Calculated properties

Within LDA, La<sub>2</sub>AgIn<sub>3</sub> [P3m1, trigonal] is found to have a N(E) within ~0.2 eV of E<sub>F</sub> of 0.228 states/eV per atom. HfRhP [P31m, trigonal] was studied in r²SCAN, where its a-axis lattice constant equals 6.451 angstrom and its length of lattice vector c equals 3.757 angstrom. Within HSE06, the (100) facet of Pt<sub>2</sub>Pd<sub>3</sub>Zn<sub>2</sub> [C2/m, monoclinic] (t<sub>film</sub> = 8.7 Å) is found to have a workfunction of 4.74 eV. Within HSE06, cobalt on the iron site (Co<sub>Fe</sub>) in YFeIrSi<sub>2</sub> [I-4m2, tetragonal] (substitution level 1/5) is found to have a substitutional energy of -1.16 eV. Within SG4, Ta<sub>3</sub>VN<sub>4</sub> [P-6m2, hexagonal] is found to have a lowest q = 0 optical phonon frequency ν<sub>opt</sub> (minus sign if imaginary) of 106.8 1/cm. Within r²SCAN, the (100) surface of Ba2Cu4Zn5 [C2/m] (10.2 Å film) is found to have a N(E) within ~0.2 eV of E<sub>F</sub> of 0.428 states/eV per atom. Molybdenum on the manganese site (Mo<sub>Mn</sub>) in MnGa<sub>2</sub> [P4/mmm, tetragonal] (25% Mo-doped) was studied in r²SCAN, where its N(E) within ~0.4 eV of E<sub>F</sub> equals 0.396 states/eV per atom, its spin polarization P close to the Fermi level equals -23.43 %, its net spin magnetic moment per cell equals 8.654 μ_B and its largest atomic spin magnetic moment equals 3.418 μ_B. A neutral silver vacancy (V<sub>Ag</sub>) (site 1 of 2) in MgAg<sub>6</sub>Al [P-6m2, hexagonal] (24 atoms/cell) was studied in HSE06 (remark: doubtful), where its N(E) within ~0.4 eV of E<sub>F</sub> equals 0.271 states/eV per atom. Within optB88-vdW, Sn<sub>3</sub>S<sub>4</sub>Te<sub>2</sub> [C2/m, monoclinic] is found to have a cell volume per atom of 27.5 Å3/atom. Within HISS+SOC, the (010) surface of CsZnInP2 [C2/m] (8.3 Å film) is found to have a calculated energy band gap of 1.52 eV. Within PET-MAD-S 1.6 (machine-learned potential), the (100) facet of Na<sub>2</sub>CN<sub>2</sub> [C2/m, monoclinic] (t<sub>film</sub> = 11.8 Å) is found to have a surface energy γ of 0.67 J m-2. The (110) facet of CrNi<sub>5</sub>Zn<sub>4</sub> [P4/mmm, tetragonal] (t<sub>film</sub> = 3.6 Å) was studied in HSEsol, where its calculated energy band gap equals 0.00 eV.